Formula	System	Theory	Remark	Result
gas-phase reaction SnH2Cl2 + H2 → SnH3Cl + HCl	-	PW6B95-D3(BJ)//ωB97X-D3(BJ)	the same calculation in ωB97M-V missed its lab check on activation energies	enthalpy of the singlet transition state relative to the separated reactants at 298 K 170.1 kJ mol⁻¹
conversion of gaseous Ta((CH3)3CN)(N(CH3)2)3 and Si2H6 into gaseous Ta(SiH3NC(CH3)3)(N(CH3)2)3(SiH3) via addition	-	PBE0-D3(BJ)//ωB97X-D3(BJ)	not checked against measurements; a lower saddle may exist	enthalpy of the singlet transition state relative to the separated reactants at 298 K 110.8 kJ mol⁻¹
the gas-phase ligand exchange Cu(acac)2 + Al(CH3)3 → Cu(acac)(CH3) + Al(acac)(CH3)2	acac: acetylacetonate	PBE0-D3(BJ)//ωB97X-D3(BJ)	not checked against measurements	enthalpic barrier at 298 K from infinitely separated reactants along the doublet reaction path -1.5 kJ mol⁻¹
gas-phase reaction TiF2I2 + HF → TiF3I + HI	-	PW6B95-D3(BJ)//ωB97X-D3(BJ)	the same calculation in ωB97M-V missed its lab check on activation energies	enthalpy of the singlet transition state relative to the separated reactants at 298 K 28.7 kJ mol⁻¹
gas-phase protolysis Rh(CH2CHCHCH2)Cp + CH3C(O)OH → Rh(CH2CHCHCH2)(CH3C(O)O) + CpH	-	r2SCAN-D4//ωB97X-D3(BJ)	the same calculation in ωB97M-V missed its lab check on activation energies; the saddle lies below the separated products	enthalpy of the singlet transition state relative to the separated reactants at 298 K 86.2 kJ mol⁻¹
gas-phase oxidative addition RhCp + HF → RhHCpF	-	ωB97M-V//ωB97X-D3(BJ)	this method missed its lab check on activation energies	activation enthalpy ΔH‡ at 298 K for the triplet pathway from isolated reactants 50.6 kJ mol⁻¹
reaction of VOCl3 with SiH2Cl2 to form VO(SiHCl2)Cl2 and HCl in the gas phase	-	PW6B95-D3(BJ)//ωB97X-D3(BJ)	not checked against measurements	enthalpy of the singlet transition state relative to the separated reactants at 298 K 150.8 kJ mol⁻¹
gas-phase reaction RuOF4 + HCOOH → RuO(HCOO)F3 + HF	-	r2SCAN-D4//ωB97X-D3(BJ) (ωB97X-V for some structures)	the same calculation in ωB97M-V missed its lab check on activation energies; the saddle lies below the separated products	enthalpy of the singlet transition state relative to the separated reactants at 298 K -28.7 kJ mol⁻¹
formation of Nb(SiCl2CH3)(CH3)2Cl2 from Nb(CH3)3Cl2 and SiCl2 via gas-phase insertion	-	PW6B95-D3(BJ)//ωB97X-D3(BJ)	the same calculation in ωB97M-V missed its lab check on activation energies; a lower saddle may exist	enthalpy of the singlet transition state relative to the separated reactants at 298 K 6.4 kJ mol⁻¹
Rh(Me-amd)(CO)2 + H2O → RhH(Me-amd)(OH)(CO)2 (oxidative addition, gas phase)	Me-amd: N,N'-dimethylacetamidinate	PW6B95-D3(BJ)//ωB97X-D3(BJ)	the same calculation in ωB97M-V missed its lab check on activation energies	enthalpy of the singlet transition state relative to the separated reactants at 298 K 181.0 kJ mol⁻¹
RuHCl(CO)3 + SiH4 → RuH2(CO)3 + SiH3Cl (gas-phase ligand exchange)	-	CCSD(T)//ωB97X-D3(BJ)	not checked against measurements; the saddle lies below the separated products; its basis overbinds saddles with such heavy atoms, so the barrier is probably too low	enthalpy of the singlet transition state relative to the separated reactants at 298 K 5.8 kJ mol⁻¹
gas-phase reaction Mo(N(CH3)2)4 + cyclo[NHSiH2NHSiH2] → Mo(cyclo[NSiH2NHSiH2])(N(CH3)2)3 + HN(CH3)2	second reactant: a molecular model of a silazane ring of two Si; surface modeled: silicon nitride	ωB97M-V//ωB97X-D3(BJ)	not checked against measurements; a structure keeps a stray imaginary mode	enthalpy of the singlet transition state relative to the separated reactants at 298 K 42.8 kJ mol⁻¹